Simulation summary

Task: estimate the r2SCAN meta-GGA result for Pd₂YGe₂ in I4/mmm.
Answer: absorption of a small sphere in water (400 to 700 nm) 24 μm²/μm³ and absorption of a small sphere in water (700 to 1350 nm) 6.6 μm²/μm³

Q: What does r2SCAN meta-GGA give for CeRh2Sn in Amm2?
A: The absorption of a small sphere in water (400 to 700 nm) is 9.6 μm²/μm³ and the absorption of a small sphere in water (700 to 1350 nm) is 2.9 μm²/μm³.

Q: What does r2SCAN meta-GGA give for PdCa₂Ge in Amm2?
A: The absorption of a small sphere in water (400 to 700 nm) is 22 μm²/μm³ and the absorption of a small sphere in water (700 to 1350 nm) is 5.6 μm²/μm³.

Task: estimate the r2SCAN meta-GGA result for RhSi4P4 in P1.
Answer: absorption of a small sphere in water (400 to 700 nm) 4.2 μm²/μm³ and absorption of a small sphere in water (700 to 1350 nm) 11 μm²/μm³

Q: What does r2SCAN meta-GGA give for NiRhPt6 in P4/mmm?
A: The absorption of a small sphere in water (400 to 700 nm) is 11 μm²/μm³ and the absorption of a small sphere in water (700 to 1350 nm) is 2.3 μm²/μm³.

Q: What does r2SCAN meta-GGA give for Ni₅ScB₂ in Immm?
A: The absorption of a small sphere in water (400 to 700 nm) is 16 μm²/μm³ and the absorption of a small sphere in water (700 to 1350 nm) is 3.7 μm²/μm³.

Q: What does r2SCAN meta-GGA give for Rh₂Ge₃ in C2/m?
A: The absorption of a small sphere in water (400 to 700 nm) is 11 μm²/μm³ and the absorption of a small sphere in water (700 to 1350 nm) is 5.4 μm²/μm³.

Task: estimate the r2SCAN meta-GGA result for Ba4Ag in Pm-3m.
Answer: absorption of a small sphere in water (400 to 700 nm) 66 μm²/μm³ and absorption of a small sphere in water (700 to 1350 nm) 7.3 μm²/μm³

Q: What does r2SCAN+rVV10 give for SnAu₃Sb in P2₁/m?
A: The absorption of a small sphere in water (400 to 700 nm) is 15 μm²/μm³ and the absorption of a small sphere in water (700 to 1350 nm) is 5.1 μm²/μm³.

Q: What does r2SCAN meta-GGA give for Rh₃Sr₂Ge in R3̄m?
A: The absorption of a small sphere in water (400 to 700 nm) is 21 μm²/μm³ and the absorption of a small sphere in water (700 to 1350 nm) is 5.1 μm²/μm³.

Task: estimate the r2SCAN meta-GGA result for Ba3Au4Zn2In2 in P-3m1.
Answer: absorption of a small sphere in water (400 to 700 nm) 26 μm²/μm³ and absorption of a small sphere in water (700 to 1350 nm) 7.1 μm²/μm³

Task: estimate the r2SCAN meta-GGA result for W3Pt2N in P4132.
Answer: absorption of a small sphere in water (400 to 700 nm) 8.9 μm²/μm³ and absorption of a small sphere in water (700 to 1350 nm) 3.0 μm²/μm³